r²SCAN+rVV10 gives the reaction Mg-O + HF → Mg-F + H-O of one molecule with one Mg-O bond in MgSiO3 (amorphous) (at one 3.05 Å bond picked as typical, with the attacked Mg bonded to 5 O, and the leaving O to 2 Si at angles of 77° and 149° to the bond, at the transition state) (remark: a learned potential made the glass; other bonds change too; the attacked bond doesn't fully break) an imaginary wavenumber with the rest of the glass held still of 262 cm-1, a distance from the attacked Mg to the leaving O of 3.01 Å, a distance from the attacked Mg to the molecule's F of 1.95 Å, a distance from the molecule's F to the transferred H of 2.13 Å and a distance from the leaving O to the transferred H of 0.99 Å.
r²SCAN gives an O vacancy with added H near the interface of amorphous HfO2 on amorphous InGa3Zn2O8 (0.7 Å into the amorphous InGa3Zn2O8 from interface 2) (remark: one site in one model; shallow levels aren't counted; the passivant doesn't stay bonded at the defect; a nearby site is lower; a lower state of another sort isn't counted; includes a wider rearrangement of the stack; its depth differs with its charge) a stable charge across the gap of amorphous InGa3Zn2O8 of 3 e.
a collision-limit estimate on ωB97M(2)//PBE0-D3(BJ) predicts that the gas-phase reaction Si(NMe2) → Si + NMe2 (remark: not checked against measurements) has a log10 of an upper bound on the high-pressure rate constant in s⁻¹ (200 °C) of -25.1, a log10 of an upper bound on the high-pressure rate constant in s⁻¹ (300 °C) of -17.8 and a log10 of an upper bound on the high-pressure rate constant in s⁻¹ (400 °C) of -12.6.
r²SCAN gives ZrO2:Ce (Pca2₁, Ce on 6.25% of cation sites) ((111) film at -2% biaxial strain, one quasi-random Zr30Ce2O64 cell, uniform polarization reversal with oxygen crossing the cation planes, through Pbcm) (remark: not checked against measurements) a switching barrier of 128.7 meV per formula unit, an energy of the reversed state relative to the start, with the dopants left in place of 5.3 meV per formula unit and a spontaneous polarization (half the charge switched along c) of 67.6 μC/cm².
optB88-vdW//rev-vdW-DF2 gives CCHCH(O)CH2CC adsorbed on the W (110) facet (remark: the same calculation in rev-vdW-DF2 missed its lab check) a formation energy (against CH4(g), H2O(g) and H2(g)) of 3.35 eV.
PBE0-D3(BJ) gives the gas-phase reaction ZrMe → Zr + Me (remark: not checked against measurements; a ground state's spin is unsure; spin-orbit coupling is treated only roughly) a bond dissociation enthalpy at 298 K of 261.3 kJ/mol and a reaction entropy at 298 K and 1 bar of 106 J/(mol K).
r²SCAN+rVV10 predicts that the etch step (*GeH)(*Si)2SiF + HF(g) + H2O(g) → (*Si)2SiF2 + *GeH2 + H2O(g) (HF breaking the Si-Ge dimer bond, with H2O as the proton's relay) on (100) surface of Si0.5Ge0.5 in the 2×1 reconstruction with one H at each end of every dimer (at the Si that starts bonded to F at 1.62, Si at 2.35, Si at 2.36 and Ge at 2.46 Å, whose 2.46 Å bond breaks, 1.22 nm² cell) (remark: this method missed its lab check on barriers; one random arrangement of the alloy) has an activation barrier (from the adsorbed state) of 0.79 eV, a transition-state energy (relative to the separated reactants) of -0.08 eV, a reverse barrier (from the adsorbed products) of 1.65 eV and an overall barrier (largest rise from any state to a later one, desorption included) of 0.79 eV.
RPBE-D3//r²SCAN+rVV10 gives SiMe3Cl adsorbed on bare hexagonal La2O3(0001) (coverage 0.83 per nm², intact) (remark: not checked against measurements; at best metastable, as a reacted form is lower in r2SCAN+rVV10) an adsorption energy (negative if bound) of -0.42 eV.
r²SCAN gives the 96 O atoms in non-crystalline In–Ga–Zn oxide with [In]:[Ga]:[Zn] = 4:2:3 (defect-free, quenched sample 3) (remark: not checked against measurements; a learned potential made the glass) a mean initial-state O 1s binding-energy shift (of the 4 bonded to 1 In, 1 Ga and 2 Zn, relative to the mean of all) of 0.35 eV and a mean initial-state O 1s binding-energy shift (of the 4 bonded to 1 In and 2 Zn, relative to the mean of all) of -0.28 eV.
r²SCAN-D4//ωB97X-D3(BJ) predicts that an intermediate of the gas-phase ligand exchange Ru(EtCp)(dmpd) + Al(CH3)3 → Ru(EtCp)(CH3) + Al(dmpd)(CH3)2 (singlet, with both the old and the new bonds; dmpd: 2,4-dimethylpentadienyl) (remark: not checked against measurements) has an enthalpy at 298 K relative to the separated reactants of -5.1 kJ/mol.
r²SCAN+rVV10 gives antipolar Pbca-ZrO2 with 3.12% of the host cations replaced by magnesium and 1.56% of the oxygen sites left vacant to compensate (stress-free, one quasi-random Zr31MgO63 cell) a volume per cation site of 33.65 Å³.
rev-vdW-DF2 gives diffusion of the Co vacancy along the coincidence interface of B20 CoSi(001) with two sheets of graphene (matched at 4:15 surface cells, rotated by 15°, graphene strained by 0.8% and -3%) (remark: the same calculation in r2SCAN missed its lab check; an idealized interface; not relaxed in its magnetic state; the interface was relaxed in a higher electronic state) a segregation energy from the same defect in bulk CoSi (negative if bound) of -0.54 eV.
HSE06 (partly with r²SCAN force constants) + T-matrix and Boltzmann transport predicts that a Zn_C center in β-SiC (charge +1, 3 unpaired electrons, no free-carrier scattering, 1e20 defects/cm³) (remark: the same calculation in r2SCAN missed its lab check on dopants that give free carriers; the defect's scattering is probably a little low; leaves out scattering by the defect's spin or reorientation; from a small supercell, whose images affect the defect strongly) has a mean phonon-defect scattering rate from the force-constant change alone (2 THz) of 0.20 ns⁻¹, a mean phonon-defect scattering rate from the force-constant change alone (3 THz) of 1.2 ns⁻¹, a mean phonon-defect scattering rate from the force-constant change alone (4 THz) of 5.6 ns⁻¹, a mean phonon-defect scattering rate from the force-constant change alone (6 THz) of 260 ns⁻¹, a mean phonon-defect scattering rate from the force-constant change alone (8 THz) of 140 ns⁻¹ and a mean phonon-defect scattering rate from the force-constant change alone (12 THz) of 110 ns⁻¹.
scalar-relativistic LDA predicts that an isolated neutral Rb–Zr atom pair (lowest electronic state found, head-on collision, by centre-of-mass energy) (remark: not checked against measurements) has a distance of closest approach (at 1000 eV) of 0.637 Å and a distance of closest approach (at 3000 eV) of 0.4579 Å.
a collision-limit estimate on ωB97M(2)//PBE0-D3(BJ) with Lindemann falloff predicts that the gas-phase reaction CH3CH2CHCH2 → CH2CHCH2 + CH3 (remark: not checked against measurements) has a log10 of an upper bound on the rate constant in s⁻¹ (300 °C, in 100 Pa of N2) of -10.7.
r²SCAN+rVV10 predicts that wurtzite Al0.75Sc0.25N alloyed with Y at 16.7% of the cation sites ((0001) film at -3% biaxial strain, one quasi-random Al28Sc12Y8N48 cell, single domain) (remark: not checked against measurements) has a piezoelectric constant e33 of 1.73 C/m², a piezoelectric constant e31 of -0.79 C/m², a piezoelectric constant e15 of -0.59 C/m² and a piezoelectric constant e31,f of a clamped film of -1.72 C/m².